Simulation summary

compound & system & theory & remark & result \\
\hline
Ru on the Si site at the (114)[1$\bar{1}$0] symmetric tilt grain boundary in C11b MoSi$_2$ & 1 solute atom per 0.81 nm² & DFT-PBEsol & not checked against measurements; the fracture surfaces are metastable & Rice-Wang change in the work of separation per solute atom (negative if embrittling) (solute left where the cleavage finds it) 1.96 eV \\
Mo (bcc) sigma-5 (310)[001] symmetric tilt boundary containing Sb & 1 solute atom per 0.78 nm² & DFT-PBEsol & only its sign in r2SCAN was checked against measurements & Rice-Wang change in the work of separation per solute atom (negative if embrittling) (solute at its most stable site on either fracture surface) -2.44 eV \\
substitutional Cl on the Co sublattice at the B20 CoSi(001)/bcc Ta(110) coincidence interface & solute coverage 1 atom per 1.15 nm², 6:15 coincidence cell, 1° rotation, Ta strained 2.7% and -3.2% & RPBE & the same calculation in r2SCAN missed its lab check; an idealized interface, with no sites tried inside the Ta; the interface was relaxed in a higher electronic state; the host has moments that may be an artifact; the conductor would break within itself first & Rice-Wang change in the work of separation per solute atom (negative if embrittling) (solute on the Ta fracture surface) -4.61 eV \\
interfacial Co in the Rh(111)/N-TaN(0001) coincidence interface (N-terminated TaN, WC structure type) & areal solute density 1/1.00 nm⁻², commensurate 16:13 surface cells, θ = 13.9°, ε(TaN) = 1.5%, 1.5% & DFT-PBEsol & the same calculation in r2SCAN missed its lab check; an idealized interface, with no sites tried inside the TaN; the fracture surfaces are metastable & Rice-Wang change in the work of separation per solute atom (negative if embrittling) (solute on the Rh fracture surface) 0.19 eV \\
As at the coincidence boundary between Cu (111) and Ru (0001) & solute coverage 1 atom per 0.72 nm², 13:12 coincidence cell, 16.1° rotation, Ru strained -2.7% and -2.7% & DFT-PBEsol & the same calculation in r2SCAN missed its lab check; an idealized interface, with no sites tried inside the Ru; the conductor would break within itself first & Rice-Wang change in the work of separation per solute atom (negative if embrittling) (solute on the Cu fracture surface) -0.74 eV \\
C occupying Si sites at the coincidence-lattice interface of tetragonal MoSi$_2$(110) against N-terminated TaN(0001) (WC structure) & areal solute density 1/0.71 nm⁻², commensurate 4:9 surface cells, θ = 0.1°, ε(TaN) = 2.8%, 2.5% & DFT-r2SCAN & this method missed its lab check; an idealized interface, with no sites tried inside the TaN; the fracture surfaces are metastable; the host has moments that may be an artifact & Rice-Wang change in the work of separation per solute atom (negative if embrittling) (solute on the MoSi2 fracture surface) -1.87 eV; change in the work of separation per area (solute on the MoSi2 fracture surface) -0.42 J/m² \\
N segregated at the Σ9 (114)[1$\bar{1}$0] symmetric tilt grain boundary in bcc W & 1 solute atom per 0.85 nm² & RPBE & only its sign in r2SCAN was checked against measurements & Rice-Wang change in the work of separation per solute atom (negative if embrittling) (solute left where the cleavage finds it) -0.78 eV \\
molybdenum at the coincidence-lattice interface of copper (111) with the (0001) face of β-phase Si$_3$N$_4$ & areal solute density 1/0.50 nm⁻², commensurate 9:1 surface cells, θ = 0°, ε(Si$_3$N$_4$) = -0.3%, -0.3% & DFT-r2SCAN & this method missed its lab check; an idealized interface, with no sites tried inside the Si3N4; the fracture surfaces are metastable; the conductor would break within itself first; holds only for this coverage, as the guest rebuilds the face; includes a transfer of charge that parted faces wouldn't have & Rice-Wang change in the work of separation per solute atom (negative if embrittling) (solute on the Si3N4 fracture surface) -1.04 eV; change in the work of separation per area (solute on the Si3N4 fracture surface) -0.33 J/m² \\
theta-phase CuAl$_2$, (112)[1$\bar{1}$0] symmetric tilt GB, Zn on Al site & 1 solute atom per 0.83 nm² & DFT-r2SCAN & not checked against measurements; the fracture surfaces are metastable & Rice-Wang change in the work of separation per solute atom (negative if embrittling) (solute at its most stable site on either fracture surface) -0.21 eV; change in the work of separation per area (solute at its most stable site on either fracture surface) -0.04 J/m²; free-surface segregation energy from a substitutional site in bulk CuAl2 (negative if bound) (solute at its most stable site on either fracture surface) -0.53 eV \\
Mn at the coincidence boundary between Mo (110) and Ru (0001) & solute coverage 1 atom per 1.05 nm², 15:16 coincidence cell, 24.7° rotation, Ru strained 3% and 0.9% & DFT-PBEsol & the same calculation in r2SCAN missed its lab check; an idealized interface, with no sites tried inside the Ru & Rice-Wang change in the work of separation per solute atom (negative if embrittling) (solute on the Ru fracture surface) 0.38 eV \\
interstitial carbon at the coincidence interface of Al$_3$Sc(111) and wurtzite AlN(000$\bar{1}$) with N termination & areal solute density 1/1.16 nm⁻², commensurate 4:13 surface cells, θ = 13.9°, ε(AlN) = 3.2%, 3.2% & DFT-PBEsol & the same calculation in r2SCAN missed its lab check; an idealized interface, with no sites tried inside the AlN; the conductor would break within itself first; the fracture surfaces are metastable & Rice-Wang change in the work of separation per solute atom (negative if embrittling) (solute on the Al3Sc fracture surface) 0.31 eV \\
P at the coincidence interface of Ru(0001) with N-terminated WC-type TaN(0001) & one solute atom per 1.01 nm², matched at 16:13 surface cells, rotated by 13.9°, TaN strained by 2.2% and 2.2% & DFT-PBEsol & the same calculation in r2SCAN missed its lab check; an idealized interface, with no sites tried inside the TaN; the fracture surfaces are metastable & Rice-Wang change in the work of separation per solute atom (negative if embrittling) (solute on the Ru fracture surface) -1.57 eV \\